With r2SCAN+rVV10, we obtain for amorphous (TiO₂)₀.₇₁(SiO₂)₀.₂₉ (remark: a learned potential made the glass) a mass density of 3.365 g/cm³, an elastic modulus of 90.4 GPa, a mean cation coordination number of 4.96, a bond length (mean) of 1.848 Å and a ΔEf of -3.17 eV atom⁻¹.

With r2SCAN+rVV10, we obtain for amorphous (In₂O₃)₀.₆₂₅(HfO₂)₀.₃₃₃(Ga₂O₃)₀.₀₄₂ (remark: a learned potential made the glass) a mass density of 7.392 g/cm³, an elastic modulus of 119 GPa, a mean cation coordination number of 5.74, a bond length (mean) of 2.137 Å and a ΔEf of -2.24 eV atom⁻¹.

With r2SCAN+rVV10, we obtain for amorphous SiO₀.₄₉₄N₁.₀₀₄ (remark: a learned potential made the glass) a mass density of 2.831 g/cm³, an elastic modulus of 194 GPa, a mean cation coordination number of 3.99, a bond length (mean) of 1.712 Å and a ΔEf of -1.59 eV atom⁻¹.

With r2SCAN+rVV10, we obtain for amorphous (Ta₂O₅)₀.₃₄₂(SiO₂)₀.₄₇(HfO₂)₀.₁₈₈ (remark: a learned potential made the glass) a mass density of 5.736 g/cm³, an elastic modulus of 79.9 GPa, a mean cation coordination number of 5.01, a bond length (mean) of 1.868 Å and a ΔEf of -3.07 eV atom⁻¹.

With r2SCAN+rVV10, we obtain for amorphous As43Te30Se17S10 (remark: a learned potential made the glass) a mass density of 4.788 g/cm³, an elastic modulus of 18.9 GPa, an average coordination number of 2.45, a bond length (mean) of 2.523 Å and a ΔEf of 0.0430 eV atom⁻¹.

Calculations on amorphous Si₀.₆₂B₀.₂₇Ba₀.₁₁O₁.₂₉₈N₀.₃₀₅ with r2SCAN+rVV10 (remark: a learned potential made the glass) yield a mass density of 2.727 g/cm³, an elastic modulus of 67.0 GPa, a mean cation coordination number of 4.09, a bond length (mean) of 1.854 Å and a ΔEf of -2.52 eV atom⁻¹.

Calculations on amorphous Ge₄₆Te₁₆Se₃₈ (at.%) with r2SCAN+rVV10 (remark: a learned potential made the glass) yield a mass density of 4.992 g/cm³, an elastic modulus of 27.4 GPa, an average coordination number of 2.91, a bond length (mean) of 2.540 Å and a ΔEf of -0.0777 eV atom⁻¹.

Calculations on amorphous (HfO₂)₀.₈₅(BaO)₀.₁₅ with r2SCAN+rVV10 (remark: a learned potential made the glass) yield a mass density of 8.603 g/cm³, an elastic modulus of 117 GPa, a mean cation coordination number of 6.54, a bond length (mean) of 2.245 Å and a ΔEf of -3.68 eV atom⁻¹.

Calculations on amorphous (Y₂O₃)₀.₃₇₉(HfO₂)₀.₆₂₁ with r2SCAN+rVV10 (remark: a learned potential made the glass) yield a mass density of 7.131 g/cm³, an elastic modulus of 128 GPa, a mean cation coordination number of 6.37, a bond length (mean) of 2.211 Å and a ΔEf of -3.81 eV atom⁻¹.

With r2SCAN+rVV10, we obtain for amorphous Si₀.₇Y₀.₂₄Al₀.₀₆O₀.₇₄N₀.₇₄ (remark: a learned potential made the glass) a mass density of 3.469 g/cm³, an elastic modulus of 141 GPa, a mean cation coordination number of 4.57, a bond length (mean) of 1.931 Å and a ΔEf of -2.20 eV atom⁻¹.

With r²SCAN, we obtain for amorphous Mo64Ti21Y15 (remark: a learned potential made the glass) a mass density of 7.681 g/cm³, an average coordination number of 12.7, a bond length (mean) of 2.992 Å and a ΔEf of 0.249 eV atom⁻¹.

Calculations on amorphous Si₀.₇₉Sr₀.₁₄Ba₀.₀₇O₀.₂₉₇N₀.₉₉₅ with r2SCAN+rVV10 (remark: a learned potential made the glass) yield a mass density of 3.485 g/cm³, an elastic modulus of 148 GPa, a mean cation coordination number of 4.68, a bond length (mean) of 2.068 Å and a ΔEf of -1.58 eV atom⁻¹.

With r2SCAN+rVV10, we obtain for amorphous (SnO₂)₀.₄₃₈(In₂O₃)₀.₁₈₃(SiO₂)₀.₂₇₂(HfO₂)₀.₁₀₇ (remark: a learned potential made the glass) a mass density of 6.021 g/cm³, an elastic modulus of 112 GPa, a mean cation coordination number of 5.44, a bond length (mean) of 2.028 Å and a ΔEf of -2.21 eV atom⁻¹.

With r2SCAN+rVV10, we obtain for amorphous (In₂O₃)₀.₂₄₂(ZnO)₀.₄₄₇(SnO₂)₀.₃₁₁ (remark: a learned potential made the glass) a mass density of 6.458 g/cm³, an elastic modulus of 104 GPa, a mean cation coordination number of 5.20, a bond length (mean) of 2.083 Å and a ΔEf of -1.71 eV atom⁻¹.

With r2SCAN+rVV10, we obtain for amorphous Si₀.₄₂Al₀.₂₃Ba₀.₂₃Sr₀.₁₂O₀.₇₀₅N₀.₅₅₄ (remark: a learned potential made the glass) a mass density of 3.940 g/cm³, an elastic modulus of 87.8 GPa, a mean cation coordination number of 5.08, a bond length (mean) of 2.258 Å and a ΔEf of -2.30 eV atom⁻¹.

Calculations on amorphous In83W11Sn6 oxide with r2SCAN+rVV10 (remark: a learned potential made the glass) yield a mass density of 6.978 g/cm³, an elastic modulus of 105 GPa, a mean cation coordination number of 5.70, a bond length (mean) of 2.128 Å and a ΔEf of -1.87 eV atom⁻¹.

Calculations on amorphous Fe₆₇Hf₁₃B₂₀ (at.%) with r²SCAN (remark: a learned potential made the glass) yield a mass density of 8.865 g/cm³, an average coordination number of 11.9, a bond length (mean) of 2.546 Å and a ΔEf of -0.0215 eV atom⁻¹.

Calculations on amorphous (In₂O₃)₀.₅₀₄(ZnO)₀.₃₁₆(SnO₂)₀.₁₈ with r2SCAN+rVV10 (remark: a learned potential made the glass) yield a mass density of 6.664 g/cm³, an elastic modulus of 110 GPa, a mean cation coordination number of 5.36, a bond length (mean) of 2.122 Å and a ΔEf of -1.73 eV atom⁻¹.

Calculations on amorphous (SiO₂)₀.₆₅(MgO)₀.₃₅ with r2SCAN+rVV10 (remark: a learned potential made the glass) yield a mass density of 2.579 g/cm³, an elastic modulus of 82.0 GPa, a mean cation coordination number of 4.22, a bond length (mean) of 1.775 Å and a ΔEf of -2.96 eV atom⁻¹.

With r2SCAN+rVV10, we obtain for amorphous Hf₀.₄₈Zr₀.₄₁Sc₀.₁₁O₁.₅₃₈N₀.₂₇₁ (remark: a learned potential made the glass) a mass density of 7.355 g/cm³, an elastic modulus of 151 GPa, a mean cation coordination number of 6.20, a bond length (mean) of 2.124 Å and a ΔEf of -3.37 eV atom⁻¹.

Calculations on amorphous Ge₃₁Sb₂₇Te₄₂ (at.%) with r2SCAN+rVV10 (remark: a learned potential made the glass) yield a mass density of 5.741 g/cm³, an elastic modulus of 28.8 GPa, an average coordination number of 2.99, a bond length (mean) of 2.755 Å and a ΔEf of 0.0671 eV atom⁻¹.

Calculations on amorphous (ZnO)₀.₆₅₄(Ga₂O₃)₀.₂₃₅(HfO₂)₀.₁₁₁ with r2SCAN+rVV10 (remark: a learned potential made the glass) yield a mass density of 5.899 g/cm³, an elastic modulus of 101 GPa, a mean cation coordination number of 4.53, a bond length (mean) of 1.963 Å and a ΔEf of -2.00 eV atom⁻¹.

With r2SCAN+rVV10, we obtain for amorphous (Ta₂O₅)₀.₅₁₅(ZrO₂)₀.₂₅₈(HfO₂)₀.₂₂₇ (remark: a learned potential made the glass) a mass density of 7.553 g/cm³, an elastic modulus of 108 GPa, a mean cation coordination number of 6.00, a bond length (mean) of 2.022 Å and a ΔEf of -3.22 eV atom⁻¹.

Calculations on amorphous As₂₆Te₂₉Se₄₅ (at.%) with r2SCAN+rVV10 (remark: a learned potential made the glass) yield a mass density of 4.862 g/cm³, an elastic modulus of 15.6 GPa, an average coordination number of 2.31, a bond length (mean) of 2.535 Å and a ΔEf of 0.0265 eV atom⁻¹.